Relaxed structures from a DFT study of an O vacancy near the interface of SiO2 on Si0.75Ge0.25(110) strained to Si

They can include metastable forms and reference structures, such as a clean host or a free molecule. Learned potentials proposed many of the starting structures, and made any amorphous part.

A reaction's end (Ge24H7O72Si128, charge +1), relaxed in r2SCAN:
231
Lattice="10.8886 0 0 0 11.5491 0 -0.1192 0.8476 31.2664" pbc="T T T"
Si 1.524 4.101 0.548
Si 1.501 0.33 0.608
Si 7.979 6.092 0.603
Si 1.474 7.909 0.649
Si 7.936 2.175 0.65
Si 2.873 6.048 0.672
Si 2.734 9.891 0.705
Si 2.906 2.207 0.781
Si 6.689 4.152 0.829
Si 6.724 8.049 0.823
Si 8.084 9.951 0.792
Si 6.641 0.227 0.868
Si 0.006 0.319 2.498
Si 9.499 2.22 2.467
Si 0.022 4.138 2.454
Si 9.496 6.041 2.453
Ge 0.019 7.965 2.566
Si 9.544 9.939 2.612
Si 4.031 6.066 2.711
Si 3.992 9.92 2.696
Si 5.35 0.262 2.793
Si 4.052 2.197 2.794
Ge 5.407 4.142 2.805
Ge 5.402 8.011 2.779
Si 1.235 0.291 4.54
Si 8.158 2.215 4.476
Si 1.282 4.181 4.492
Si 8.197 6.064 4.487
Si 6.784 0.309 4.627
Ge 2.609 2.221 4.646
Si 2.665 6.068 4.603
Si 1.295 7.963 4.611
Ge 2.64 9.921 4.636
Ge 8.183 9.923 4.596
Si 6.853 4.15 4.659
Si 6.82 7.967 4.666
Si 10.842 0.27 6.511
Ge 9.459 2.195 6.494
Ge 10.861 4.176 6.498
Si 4.071 6.068 6.51
Si 9.488 6.113 6.464
Si 5.447 0.284 6.566
Ge 4.064 2.233 6.597
Si 5.46 4.169 6.555
Si 5.424 7.998 6.567
Si 10.854 8.004 6.552
Si 4.07 9.925 6.568
Si 9.503 9.914 6.58
Ge 8.107 6.092 8.421
Ge 1.328 0.298 8.481
Si 6.776 0.296 8.499
Si 2.687 2.25 8.54
Si 8.113 2.219 8.485
Si 1.319 4.137 8.49
Si 6.761 4.131 8.495
Ge 2.703 6.079 8.48
Si 1.324 8.026 8.483
Si 6.732 8.036 8.527
Si 2.723 9.906 8.508
Si 8.13 9.928 8.498
Si 9.468 2.222 10.423
Si -0.035 4.121 10.421
Si 4.057 6.117 10.442
Ge 9.522 6.098 10.399
Si -0.004 8.056 10.436
Si 9.49 9.935 10.421
Ge 5.39 0.301 10.457
Si 10.832 0.306 10.452
Si 3.992 2.235 10.478
Ge 5.399 4.156 10.46
Si 5.407 8.023 10.483
Si 4.015 9.901 10.482
Si 2.651 2.227 12.407
Si 8.114 2.23 12.366
Si 1.29 4.139 12.368
Si 6.759 4.131 12.417
Ge 2.646 6.104 12.363
Ge 8.106 6.095 12.383
Si 6.714 8.035 12.446
Si 1.285 8.061 12.413
Si 2.682 9.945 12.433
Ge 8.14 9.937 12.399
Si 1.314 11.847 12.381
Si 6.752 11.876 12.421
Si 4.011 2.219 14.328
Ge 9.49 2.257 14.324
Si 5.379 4.12 14.318
Si -0.019 4.192 14.322
Si 9.509 6.107 14.302
Si 5.388 11.881 14.341
Ge 4.057 6.108 14.351
Si -0.041 8.019 14.369
Si 5.379 8.082 14.402
Si 9.468 9.906 14.388
Si 3.994 9.98 14.413
Ge -0.006 11.825 14.387
Si 1.403 4.146 16.204
Ge 8.02 6.109 16.171
Si 2.736 2.217 16.3
Ge 8.135 2.267 16.342
Si 6.679 4.145 16.254
Si 2.733 6.046 16.324
Si 8.052 9.968 16.265
Si 6.709 11.874 16.286
Ge 1.322 8.002 16.368
Si 6.655 8.082 16.388
Si 2.686 9.979 16.421
Si 1.3 11.912 16.404
Si 9.531 6.073 17.962
Si 0.117 4.254 18.122
Si 10.679 8.079 18.246
Si 9.373 10.05 18.176
Si 5.417 11.805 18.249
Si 4.073 2.186 18.251
Si 9.496 2.472 18.345
Si 5.462 4.066 18.261
Si 4.053 5.971 18.278
Si 5.293 7.944 18.38
Si 3.978 9.972 18.431
Si 10.784 11.924 18.352
H 3.168 2.213 19.44
O 8.498 5.592 19.36
O 6.561 3.901 19.531
O 0.984 4.402 19.524
O 6.438 11.785 19.549
O 3.104 5.981 19.621
H 7.762 6.199 19.602
O 8.472 10.072 19.559
O 0.814 11.656 19.684
Si 8.161 3.86 19.775
O 6.212 7.614 19.771
O 3.054 10.258 19.776
Si 1.879 5.375 20.474
Si 0.228 7.959 20.536
Si 7.398 10.861 20.465
Si 1.722 10.674 20.613
O 0.988 6.606 21.021
O 0.971 9.307 21.026
H 9.77 7.953 21.138
O 8.631 3.907 21.303
Si 6.128 8.166 21.309
O 6.588 9.717 21.274
O 8.102 11.877 21.504
O 2.427 4.533 21.722
O 4.643 8.14 21.962
O 1.969 11.448 21.986
O 7.04 7.177 22.221
O 4.915 3.944 22.491
O 3.051 2.106 22.584
Si 3.323 3.687 22.743
Si 8.826 4.518 22.804
O 9.223 6.096 22.841
Si 7.693 0.799 23.005
O 6.56 1.945 22.959
Si 2.084 0.964 23.191
Si 8.164 7.198 23.417
Si 6.074 3.388 23.491
O 10.014 3.703 23.499
O 7.381 4.344 23.52
Si 4.47 8.291 23.578
O 8.465 8.795 23.618
O 0.694 1.63 23.674
O 9 1.298 23.776
O 7.058 11.093 23.757
O 3.268 9.283 23.946
Si 10.213 2.259 24.217
O 4.118 6.83 24.195
O 5.877 8.838 24.181
O 2.968 4.048 24.285
Si 7.275 9.636 24.382
O 2.722 11.766 24.478
O 0.831 10.041 24.775
H 0.406 9.185 24.86
O 5.411 3.326 24.974
O 7.906 6.732 24.962
Si 2.425 10.241 24.954
Si 3.962 3.797 25.554
Si 3.642 6.683 25.746
O 10.13 2.476 25.819
O 2.041 6.943 25.861
O 7.623 9.847 25.944
O 10.32 7.121 26.094
O 9.103 4.832 26.336
O 4.058 5.226 26.314
Si 8.848 6.425 26.255
H 6.748 12.21 26.393
O 3.365 2.662 26.517
O 4.425 7.838 26.545
O 2.885 9.982 26.486
Si 0.827 7.016 26.927
Si 6.813 10.859 26.948
Si 9.482 3.397 26.985
O 5.336 10.273 27.142
Si 4.109 9.259 27.259
O 8.14 2.773 27.647
O 8.138 7.014 27.579
O 1.42 1.305 27.764
Si 2.7 2.272 27.932
O 0.879 5.739 27.883
O 1.013 8.294 27.88
O 10.505 3.55 28.23
O 7.512 10.884 28.402
O 9.902 12.036 28.528
O 2.215 3.63 28.679
O 9.701 9.437 28.708
Si 0.823 4.442 28.822
O 3.881 8.875 28.816
O 3.765 1.475 28.855
O 7.41 4.951 28.914
Si 0.578 12.127 28.937
Si 7.467 3.353 29.006
Si 7.445 6.55 28.964
O 5.94 2.853 29.09
O 5.938 7.145 29.06
Si 0.376 9.186 29.051
O 1.142 10.614 29.105
Si 8.957 10.83 29.077
Si 4.787 7.989 29.834
Si 4.815 2.069 29.931
O 8.321 2.918 30.325
O 8.334 6.995 30.261
O 0.7 1.339 30.366
O 0.585 4.851 30.367
O 0.495 8.524 30.518
O 3.799 6.992 30.648
O 8.861 10.94 30.681
O 5.532 0.913 30.801
O 5.532 9.012 30.837
H 3.568 10.752 30.837
O 4.004 3.058 30.921
H 5.593 5.034 30.98

A reaction's end (Ge24H7O72Si128, charge +1), relaxed in HSE06:
231
Lattice="10.8886 0 0 0 11.5491 0 -0.1192 0.8476 31.2664" pbc="T T T"
Si 1.502 0.324 0.636
Si 1.518 4.096 0.558
Si 7.971 6.085 0.627
Si 7.935 2.172 0.661
Si 2.867 6.043 0.682
Si 1.471 7.905 0.663
Si 2.733 9.885 0.726
Si 2.904 2.205 0.793
Si 6.687 4.145 0.848
Si 6.717 8.04 0.845
Si 8.069 9.946 0.807
Si 6.633 0.228 0.873
Si 0.002 0.311 2.512
Si 9.499 2.211 2.473
Si 0.018 4.13 2.461
Si 9.495 6.03 2.465
Ge 0.014 7.957 2.576
Si 9.541 9.933 2.618
Si 4.028 6.056 2.718
Si 3.991 9.912 2.71
Si 5.347 0.255 2.799
Si 4.053 2.189 2.802
Ge 5.405 4.134 2.822
Ge 5.396 8.001 2.798
Si 1.233 0.279 4.545
Si 8.158 2.203 4.474
Si 1.282 4.172 4.491
Si 8.201 6.053 4.493
Si 6.785 0.299 4.626
Ge 2.607 2.209 4.649
Si 2.665 6.057 4.606
Si 1.296 7.952 4.615
Ge 2.64 9.911 4.646
Ge 8.184 9.913 4.6
Si 6.86 4.14 4.668
Si 6.825 7.953 4.675
Si 10.845 0.253 6.51
Ge 9.463 2.18 6.486
Ge -0.025 4.162 6.495
Si 4.079 6.054 6.503
Si 9.494 6.101 6.461
Si 5.454 0.268 6.563
Ge 4.072 2.219 6.592
Si 5.466 4.156 6.555
Si 5.429 7.983 6.569
Si 10.858 7.991 6.551
Si 4.08 9.91 6.567
Si 9.508 9.899 6.579
Ge 8.114 6.077 8.414
Ge 1.34 0.279 8.469
Si 6.787 0.278 8.489
Si 2.695 2.234 8.531
Si 8.118 2.202 8.472
Si 1.329 4.119 8.48
Si 6.769 4.114 8.489
Ge 2.71 6.064 8.469
Si 1.333 8.011 8.473
Si 6.74 8.021 8.523
Si 2.733 9.886 8.501
Si 8.138 9.911 8.493
Si 10.843 0.285 10.433
Si 9.481 2.202 10.397
Si -0.022 4.099 10.406
Si 4.069 6.102 10.426
Ge 9.538 6.079 10.386
Si 0.01 8.038 10.424
Si 9.504 9.915 10.407
Ge 5.396 11.829 10.44
Si 4.002 2.216 10.464
Ge 5.406 4.139 10.45
Si 5.419 8.003 10.475
Si 4.027 9.877 10.468
Si 8.12 2.209 12.325
Si 1.308 4.116 12.347
Ge 2.661 6.084 12.345
Si 2.666 2.203 12.389
Si 6.773 4.112 12.401
Ge 8.124 6.072 12.369
Si 1.298 8.042 12.398
Si 6.729 8.01 12.432
Si 2.697 9.919 12.413
Ge 8.152 9.913 12.38
Si 1.333 11.822 12.35
Si 6.767 11.851 12.397
Si 4.041 2.189 14.295
Ge 9.517 2.236 14.259
Si 5.403 4.093 14.304
Si -0.001 4.176 14.295
Ge 4.082 6.087 14.327
Si 9.524 6.087 14.289
Si -0.029 7.998 14.348
Ge 0.002 11.792 14.341
Si 5.407 11.847 14.313
Si 5.409 8.056 14.391
Si 4.017 9.945 14.384
Si 9.475 9.875 14.369
Si 1.448 4.112 16.152
Si 6.712 4.14 16.237
Ge 8.059 6.095 16.167
Si 2.772 2.186 16.259
Ge 8.134 2.227 16.259
Si 2.732 6.043 16.28
Si 8.07 9.927 16.253
Si 6.727 11.829 16.255
Si 1.348 11.872 16.321
Ge 1.31 7.987 16.355
Si 6.666 8.05 16.388
Si 2.708 9.942 16.381
Si 9.511 6.005 18.007
Si 9.739 2.345 18.052
Si 0.184 4.267 18.075
Si 4.102 2.178 18.208
Si 5.437 4.093 18.203
Si 4.037 5.986 18.227
Si 10.677 8.011 18.246
Si 9.387 9.982 18.168
Si 5.441 11.798 18.216
Si -0.023 11.794 18.269
Si 5.276 7.953 18.373
Si 3.988 9.98 18.39
H 8.682 2.87 19.292
O 8.595 5.552 19.329
H 3.192 2.2 19.39
O 6.466 3.978 19.531
O 1.009 4.369 19.5
O 6.453 11.761 19.515
O 3.107 5.957 19.577
O 8.521 10.116 19.561
O 0.856 11.612 19.631
O 6.094 7.684 19.794
O 3.109 10.286 19.758
Si 7.992 4.201 19.913
Si 1.901 5.35 20.449
Si 0.267 7.941 20.532
Si 7.417 10.873 20.459
Si 1.766 10.663 20.592
O 1.014 6.576 21.002
O 1.052 9.277 20.988
H 9.83 7.965 21.172
Si 6.108 8.2 21.325
O 6.631 9.731 21.282
O 8.459 3.995 21.403
O 8.084 11.918 21.494
O 2.463 4.515 21.691
O 4.636 8.216 22.002
O 1.951 11.464 21.961
O 7.004 7.215 22.261
O 4.927 3.949 22.531
O 3.058 2.104 22.577
Si 3.334 3.682 22.742
Si 8.769 4.565 22.899
O 9.185 6.132 22.918
Si 7.696 0.821 23.004
O 6.585 1.984 22.994
Si 2.073 0.974 23.174
O 9.981 3.709 23.487
Si 8.12 7.245 23.457
Si 6.066 3.399 23.555
Si 4.462 8.334 23.613
O 8.442 8.834 23.644
O 0.692 1.664 23.654
O 7.356 4.372 23.665
O 9.017 1.285 23.772
O 7.041 11.126 23.753
O 3.249 9.306 23.984
Si 10.207 2.271 24.208
O 4.106 6.867 24.212
O 5.859 8.883 24.23
O 2.949 4.049 24.274
Si 7.258 9.683 24.401
O 2.697 11.783 24.469
O 0.819 10.068 24.82
H 0.393 9.216 24.913
O 5.366 3.301 25.014
O 7.875 6.792 25.008
Si 2.413 10.27 24.982
Si 3.919 3.804 25.559
O 10.115 2.507 25.808
Si 3.615 6.7 25.753
O 2.015 6.952 25.869
O 7.62 9.914 25.953
O 10.304 7.131 26.128
O 9.078 4.856 26.334
O 4.025 5.238 26.304
Si 8.827 6.45 26.281
H 6.695 12.247 26.443
O 3.302 2.684 26.522
O 2.892 10.023 26.509
O 4.386 7.847 26.571
Si 0.814 7.031 26.947
Si 9.472 3.425 26.979
Si 6.797 10.888 26.974
O 5.34 10.265 27.173
Si 4.099 9.272 27.283
O 8.131 7.022 27.615
O 8.142 2.795 27.658
O 1.408 1.311 27.805
O 0.887 5.769 27.917
O 1.004 8.315 27.89
Si 2.68 2.288 27.95
O 10.501 3.588 28.214
O 7.513 10.901 28.418
O 9.899 12.039 28.565
O 2.199 3.641 28.7
O 9.698 9.444 28.733
Si 0.814 4.461 28.834
O 3.881 8.884 28.838
O 3.77 1.503 28.851
O 7.4 4.957 28.937
Si 7.469 3.362 29.021
Si 7.434 6.553 28.992
Si 0.572 12.128 28.974
O 5.947 2.857 29.109
O 5.929 7.144 29.084
Si 0.371 9.193 29.071
O 1.136 10.618 29.136
Si 8.951 10.833 29.098
Si 4.812 2.08 29.939
Si 4.778 7.989 29.853
O 8.32 2.929 30.34
O 8.32 6.991 30.289
O 0.694 1.33 30.403
O 0.575 4.849 30.383
O 0.498 8.525 30.532
O 3.788 6.992 30.66
O 8.842 10.93 30.699
O 5.521 0.923 30.812
O 3.995 3.06 30.93
O 5.525 8.999 30.864
H 3.568 10.751 30.861
H 5.589 5.028 31.002

A reaction's end (Ge24H7O72Si128, charge +1), relaxed in HSE06:
231
Lattice="10.8886 0 0 0 11.5491 0 -0.1192 0.8476 31.2664" pbc="T T T"
Si 1.509 0.324 0.634
Si 1.526 4.092 0.56
Si 7.978 6.09 0.615
Si 7.938 2.176 0.667
Si 2.873 6.04 0.684
Si 1.48 7.905 0.659
Si 2.739 9.886 0.73
Si 2.911 2.203 0.798
Si 6.692 4.151 0.847
Si 6.722 8.044 0.839
Si 8.073 9.952 0.799
Si 6.633 0.232 0.871
Si 0.004 0.314 2.51
Si 9.499 2.215 2.481
Si 0.019 4.133 2.46
Si 9.495 6.034 2.462
Ge 0.016 7.961 2.571
Si 9.541 9.937 2.615
Si 4.03 6.06 2.722
Si 3.994 9.916 2.716
Si 5.352 0.257 2.801
Si 4.061 2.192 2.804
Ge 5.411 4.14 2.824
Ge 5.401 8.005 2.795
Si 1.232 0.285 4.548
Si 8.158 2.208 4.483
Si 1.282 4.178 4.493
Si 8.201 6.059 4.493
Si 6.786 0.303 4.632
Ge 2.608 2.215 4.65
Si 2.665 6.063 4.609
Si 1.294 7.957 4.617
Ge 8.185 9.917 4.602
Si 6.86 4.146 4.675
Si 6.824 7.958 4.678
Ge 2.639 9.916 4.65
Si 10.843 0.261 6.516
Ge 9.46 2.187 6.499
Ge 10.861 4.169 6.499
Si 4.075 6.061 6.51
Si 9.492 6.108 6.465
Si 5.451 0.276 6.57
Ge 4.068 2.226 6.598
Si 5.463 4.163 6.564
Si 5.425 7.991 6.573
Si 10.856 7.998 6.555
Si 4.075 9.918 6.576
Si 9.506 9.906 6.584
Ge 8.108 6.086 8.418
Ge 1.331 0.289 8.482
Si 6.781 0.288 8.498
Si 2.688 2.243 8.539
Si 8.113 2.211 8.487
Si 1.321 4.128 8.488
Si 6.763 4.123 8.502
Ge 2.705 6.072 8.478
Si 1.326 8.02 8.483
Si 6.734 8.031 8.529
Si 2.726 9.896 8.51
Si 8.133 9.92 8.498
Si 10.833 0.298 10.45
Si 9.468 2.214 10.421
Si -0.032 4.11 10.415
Si 4.061 6.112 10.437
Ge 9.526 6.09 10.394
Si 0.001 8.049 10.434
Si 9.495 9.926 10.415
Ge 5.39 0.291 10.452
Si 3.994 2.226 10.473
Ge 5.399 4.149 10.468
Si 5.41 8.016 10.482
Si 4.017 9.89 10.48
Si 2.655 2.217 12.398
Si 8.111 2.222 12.357
Si 1.295 4.128 12.356
Si 6.76 4.122 12.427
Ge 2.65 6.096 12.355
Ge 8.108 6.087 12.376
Si 6.714 8.027 12.443
Si 1.288 8.056 12.41
Si 2.684 9.937 12.425
Ge 8.143 9.926 12.389
Si 1.319 11.838 12.373
Si 6.755 11.864 12.415
Si 4.025 2.199 14.31
Ge 9.497 2.251 14.303
Si 5.382 4.108 14.334
Si -0.014 4.187 14.303
Ge 4.066 6.104 14.341
Si 9.512 6.101 14.288
Si 5.395 11.861 14.333
Si -0.04 8.01 14.36
Si 5.384 8.081 14.399
Si 9.468 9.893 14.376
Si 3.988 9.968 14.406
Ge -0.008 11.814 14.371
Si 1.42 4.119 16.168
Si 6.742 4.147 16.243
Ge 8.05 6.129 16.165
Si 2.735 2.19 16.26
Ge 8.159 2.245 16.333
Si 2.71 6.043 16.288
Si 8.061 9.952 16.255
Si 6.726 11.862 16.271
Ge 1.286 7.991 16.38
Si 6.655 8.077 16.384
Si 2.659 9.969 16.398
Si 1.285 11.897 16.391
Si 9.478 5.997 18.015
Si 0.136 4.242 18.07
Si 4.077 2.166 18.202
Si 5.399 4.087 18.153
Si 4.034 6.012 18.229
Si 9.372 10.015 18.173
Si 5.429 11.794 18.224
Si 9.521 2.446 18.329
Si 10.634 8.019 18.259
Si 10.774 11.898 18.341
Si 5.27 7.978 18.368
Si 3.954 9.992 18.389
O 8.5 5.456 19.267
H 3.196 2.234 19.404
O 1.005 4.388 19.478
O 8.452 10.078 19.539
O 6.495 3.856 19.631
O 3.123 5.965 19.588
O 6.412 11.771 19.551
O 0.803 11.643 19.675
Si 8.271 3.929 19.756
O 6.079 7.696 19.79
O 3.07 10.312 19.751
Si 1.893 5.356 20.429
H 6.013 3.797 20.479
Si 0.252 7.942 20.533
Si 7.392 10.858 20.459
Si 1.728 10.675 20.595
O 1.017 6.58 21
O 1.03 9.281 20.99
H 9.824 7.957 21.189
O 8.572 3.872 21.324
Si 6.09 8.197 21.324
O 6.608 9.73 21.304
O 8.106 11.884 21.483
O 2.475 4.497 21.652
O 4.615 8.21 21.997
O 1.939 11.448 21.979
O 6.975 7.196 22.254
O 4.959 3.878 22.409
O 3.068 2.081 22.559
Si 3.347 3.658 22.689
Si 8.805 4.524 22.8
O 9.176 6.102 22.824
Si 7.727 0.789 22.99
O 6.591 1.935 22.955
Si 2.078 0.963 23.179
Si 8.123 7.201 23.417
Si 6.089 3.362 23.49
O 9.999 3.719 23.491
O 7.366 4.344 23.532
Si 4.457 8.331 23.608
O 8.446 8.788 23.626
O 9.034 1.296 23.748
O 0.712 1.675 23.665
O 7.09 11.101 23.76
O 3.245 9.3 23.99
Si 10.22 2.278 24.206
O 3.005 4.06 24.217
O 4.107 6.861 24.203
O 5.858 8.879 24.218
Si 7.275 9.646 24.391
O 2.713 11.783 24.474
O 0.826 10.081 24.838
O 5.391 3.31 24.946
H 0.397 9.23 24.916
O 7.899 6.731 24.966
Si 2.422 10.272 24.99
Si 3.948 3.802 25.52
Si 3.621 6.691 25.745
O 10.117 2.493 25.806
O 2.02 6.926 25.868
O 7.634 9.864 25.946
O 10.307 7.12 26.114
O 9.089 4.838 26.342
O 4.048 5.225 26.278
Si 8.834 6.429 26.263
H 6.715 12.206 26.402
O 3.329 2.677 26.478
O 2.91 10.024 26.513
O 4.388 7.836 26.566
Si 0.814 7.024 26.94
Si 9.482 3.409 26.984
Si 6.82 10.857 26.959
O 5.363 10.239 27.178
Si 4.111 9.26 27.283
O 8.122 7.015 27.586
O 8.153 2.783 27.668
O 1.433 1.312 27.785
Si 2.705 2.293 27.915
O 0.871 5.772 27.922
O 1.011 8.316 27.87
O 10.52 3.567 28.212
O 7.539 10.903 28.398
O 9.924 12.042 28.558
O 2.223 3.654 28.651
O 9.716 9.449 28.731
O 3.796 1.516 28.821
Si 0.83 4.453 28.824
O 3.883 8.87 28.836
O 7.426 4.957 28.932
Si 7.484 3.363 29.028
Si 7.443 6.554 28.978
Si 0.599 12.13 28.96
O 5.958 2.872 29.117
O 5.934 7.135 29.077
Si 0.391 9.195 29.059
O 1.16 10.619 29.118
Si 8.972 10.839 29.092
Si 4.818 2.088 29.932
Si 4.786 7.98 29.852
O 8.333 2.931 30.348
O 8.326 7.001 30.274
O 0.726 1.333 30.389
O 0.601 4.828 30.376
O 0.522 8.526 30.518
O 3.798 6.986 30.664
O 8.847 10.94 30.691
O 5.522 0.931 30.807
O 3.985 3.059 30.917
O 5.532 8.997 30.855
H 3.576 10.754 30.867
H 5.591 5.025 31.003
